Calculated properties

At the PET-MAD, harmonic, on a structure that the potential relaxed and DFT didn't level, Th2RuN3 (Immm) (element: N) shows a single-axis rms vibrational amplitude of nitrogen at 298 K with a machine learning interatomic potential of 0.077 Å.